## BeGe2B2O8 (space group I41/acd), (211) surface
r2SCAN results
surface energy per unit area: 1.23 J m-2

## Na3PoF (space group Pm-3m, #221)
r²SCAN+rVV10 results
ΔE_f: -1.77 eV/atom

## AlPt5Zr(71-1) surface (space group C2/m, #12)
PBEsol results
WF: 5.13 eV

## GaBiO3 (space group Pcca, #54)
r²SCAN+rVV10 results
mean atomic volume: 13.7 Å³/atom